Computed values

MgCuPCl in R3m was studied in PBE (remark: doubtful: it includes the strain energy of another functional's geometry), where its formation energy per atom equals -0.7 eV atom⁻¹.

monoclinic In<sub>2</sub>Al<sub>3</sub>B<sub>3</sub>N<sub>8</sub> in Pm, No. 6 was studied in PBEsol, where its calculated bandgap equals 1.9 eV.

Within Stillinger-Weber (force field), rhombohedral Cd<sub>4</sub>Zn<sub>3</sub>SeTe<sub>6</sub> in R3m, No. 160 is found to have a volume of 31 Å3/atom.

Within GFN1-xTB (tight binding), SiSn in F-43m (remark: without LO-TO splitting) is found to have a top zone-centre optical mode of 360 cm⁻¹.